Computed values

At the r2SCAN+SOC level, C7H7N5 (P21/c) shows an energy separation of the spin-split valence bands of 0.00 meV, a coefficient α of the SOC-induced valence-band spin splitting of 0.00 eV Å, a spin-orbit-induced spin splitting in the conduction band of 0.00 meV and a coefficient α of the linear-in-k spin splitting in the conduction band of 0.00 eV Å. At the DFT (r2SCAN) level, LaMn4Ga8 (I4/mmm, no. 139) shows a per-atom electron population of the occupied La(5d) states of 2.4, a normalized first moment of the occupied La 5d projected density of states about EF of -2.76 eV, a per-atom electron population of the occupied La(4f) states of 0.2, a normalized first moment of the occupied La 4f projected density of states about EF of -1.69 eV, a per-atom electron population of the occupied Mn(3d) states of 5.7 and a normalized first moment of the occupied Mn 3d projected density of states about EF of -2.78 eV. According to DFT (r2SCAN), FeAuO (Cm, no. 8) has a logarithmic volume derivative of the magnetic moment of 0.21 and a K of 55.5 GPa. At the r2SCAN+rVV10 shifted to the HSE06 gap level, CuAlIBr3 (P1, no. 1) shows a direct optical absorption onset E_onset at 1 μm⁻¹ of 4.21 eV, a computed excess of the optical onset over the energy gap of 0.14 eV, a direct optical absorption onset E_onset at 10 μm⁻¹ of 5.02 eV, an optical absorption coefficient for vertical transitions at a wavelength of 589 nm of 0.00 per μm and a limiting efficiency of a 0.5-micrometre-thick solar cell based on the direct absorption spectrum of 0.0 %. At the DFT (r2SCAN) level, Hf3InC2 (P63/mmc) shows a first-neighbor distance r(Hf–C) of 2.23 angstrom and a first-neighbor distance r(Hf–In) of 3.14 angstrom. At the r2SCAN+rVV10 shifted to the HSE06 gap level, Cs2SeS2 (Cmc2_1, no. 36) shows a computed excess of the optical onset over the energy gap of 0.09 eV, a direct optical absorption onset E_onset at 10 μm⁻¹ of 3.18 eV, an optical absorption coefficient for vertical transitions at a wavelength of 589 nm of 0.00 per μm and a limiting efficiency of a 0.5-micrometre-thick solar cell based on the direct absorption spectrum of 16.8 %. At the hybrid DFT (HSE06) level, Bi5Al3Br12 (R-3c, no. 167) shows a computed E_gap of 2.2 eV. At the DFT (r2SCAN) level, ScNiCuSi2 (I-4m2, no. 119) shows an average imaginary part of the interband relative permittivity (800–2500 nm) of 25. According to DFT (r2SCAN), Nd(OH)Se (P21/m) has a splitting of the top two valence bands of 0.06 eV. According to DFT (r2SCAN), AgInMo2O8 (silver indium molybdate) (P-3m1, no. 164) has a crystal density of 4.70 g/cc. At the DFT (r2SCAN) level, Cu2Au2Ga (Cmc2_1, no. 36) shows a DOS at EF with SOC of 0.28 per eV per atom. At the DFT (r2SCAN) level, La2Ir4AuSn3 (P-4m2, no. 115) shows a density of electronic states at εF of 0.52 per eV per atom. At the DFT (r2SCAN) level, CoFeN2 (R3m, no. 160) shows a CIELAB lightness of 79, a redness (a*) of 0.00, a color parameter b* of 3 and a CIE 1976 a,b chroma of 3. According to r2SCAN+U, NaCrHf2F11 (P-1) has a size of the spin moment per chromium atom with spin-orbit interaction included of 3.13 μ_B and a total spin moment (SOC included) of 4.00 μB per formula unit. According to DFT (r2SCAN), Ca2Cu3Ga4Al (P-4m2, no. 115) has an optical dielectric constant (real part, 633 nm) of -7.3 and an Im(ε) at 633 nm of 14. At the DFT (r2SCAN) level, the 119Sn Mössbauer spectrum of Au3GaSn (P2_1/m, no. 11) shows an isomer shift (IS) at the Sn site relative to CaSnO3 or SnO2 of 2.13 mm/s, a nuclear quadrupole splitting of Sn of -0.39 mm/s, an electric field gradient (EFG) Vzz at tin nuclei of 4.41 ×10²¹ V/m² and an asymmetry parameter of the electric field gradient at Sn of 0.64. At the r2SCAN+rVV10 level, La8SiBi5 (I-4) shows a logarithmic volume derivative of the magnetic moment of 5.30 and a K of 50.0 GPa. According to DFT (r2SCAN), Cr2CoGe (F-43m, no. 216) has a first-neighbor distance r(Cr–Co) of 2.54 angstrom, a distance between nearest chromium atoms of 2.54 angstrom and a first-neighbor distance r(Cr–Ge) of 2.54 angstrom. At the r2SCAN+rVV10 level, Cs3Ce2YSe6 (C2/m, no. 12) shows an electron effective mass along b of 0.80 m_0, an electron effective mass perpendicular to the bc plane of 0.80 m_0 and an electron effective mass me* along the c direction of 0.82 m_0. According to r2SCAN+rVV10, CaAl4Te7 (Pmn2_1, no. 31) has an average net Bader charge per Ca atom of 1.52 e, an average net Bader charge per Al atom of 1.98 e and an average net Bader charge per Te atom of -1.35 e. According to r2SCAN+rVV10, BaZrS3 (barium zirconium trisulfide) (C2/m, no. 12) has a first-neighbor distance r(Zr–S) of 2.55 angstrom and a first-neighbor distance r(Ba–S) of 3.18 angstrom. According to r2SCAN+rVV10, Na2TlYCl6 (R-3, no. 148) has an electric field gradient (EFG) Vzz at yttrium nuclei of -1.99 ×10²¹ V/m², an asymmetry parameter of the electric field gradient at Y of 0.00, an electric field gradient (EFG) Vzz at chlorine nuclei of 3.94 ×10²¹ V/m², an asymmetry parameter of the electric field gradient at Cl of 0.32, a magnitude of e²qQ/h at the Cl site of 7.78 MHz and a highest NQR transition frequency for Cl of 3.96 MHz. At the DFT (r2SCAN) level, Ca12Ag6Al (Im-3) shows an avg. Bader vol. (Ca) of 19.1 Å^3, an avg. Bader vol. (Ag) of 45.0 Å^3 and an avg. Bader vol. (Al) of 72.6 Å^3. According to r2SCAN+rVV10, Ba3Zn2As2P2 (C2/m, no. 12) has a CIELAB lightness of 68, a redness (a*) of -1, a color parameter b* of -3 and a CIE 1976 a,b chroma of 3. At the DFT (r2SCAN) level, CaAgSF (P4/nmm, no. 129) shows a shear modulus of elasticity of 33.0 GPa, a modulus of elasticity of 85.9 GPa, a ν of 0.30, a crystal density of 4.83 g/cc, a K of 71.6 GPa and a universal anisotropy factor AU of 0.14. At the DFT (r2SCAN) level, NaAgF5 (C2/c) shows a spectral reflectance R(λ) at 450 nm of 36 %, a spectral reflectance R(λ) at 550 nm of 38 %, a spectral reflectance R(λ) at 633 nm of 39 % and a spectral reflectance R(λ) at 650 nm of 39 %. At the DFT (r2SCAN) level, NaCrAsO (Pmma, no. 51) shows an electric field gradient (EFG) Vzz at oxygen nuclei of -1.88 ×10²¹ V/m², an asymmetry parameter of the electric field gradient at O of 0.47, a magnitude of e²qQ/h at the O site of 1.16 MHz and a highest NQR transition frequency for O of 0.335 MHz. According to r2SCAN+rVV10 shifted to the HSE06 gap, C21H17NO (P21) has a refractive index for 589 nm light polarised at an angle of 24° to the a-axis of 1.77, an index of refraction along b at a wavelength of 589 nm of 1.93 and a RI at 589 nm (23° from the c axis) of 2.11. At the r2SCAN+rVV10 shifted to the HSE06 gap level, CsCaErBr6 (P312, no. 149) (remark: 4f levels left out) shows a direct optical absorption onset E_onset at 1 μm⁻¹ of 6.09 eV, a computed excess of the optical onset over the energy gap of 0.05 eV, a direct optical absorption onset E_onset at 10 μm⁻¹ of 6.18 eV, an optical absorption coefficient for vertical transitions at a wavelength of 589 nm of 0.00 per μm and a limiting efficiency of a 0.5-micrometre-thick solar cell based on the direct absorption spectrum of 0.0 %. According to DFT (r2SCAN), Y2Co2GeC (Immm, no. 71) has an unscreened plasma frequency of 1.57 eV, a r.m.s. Fermi speed of 2.75 ×10⁵ m/s, a resistivity–mean free path product (ρλ) of 60.2 ×10⁻¹⁶ Ω m², a minimum plasma frequency of 1.14 eV, a maximum plasma frequency of 2.03 eV and a best-axis ρλ of 43.6 ×10⁻¹⁶ Ω m². According to r2SCAN+rVV10, CsNaCdCl4 (P21/m) has an electron mass 4° off the [101] direction of 0.51 m_0, an electron effective mass along b of 0.53 m_0 and an electron mass 15° off the [10−1] direction of 0.58 m_0. According to DFT (r2SCAN), Y4ZnC2S (P-6m2, no. 187) has an average net Bader charge per Y atom of 1.79 e, an average net Bader charge per Zn atom of -1.09 e, an average net Bader charge per C atom of -2.30 e and an average net Bader charge per S atom of -1.46 e.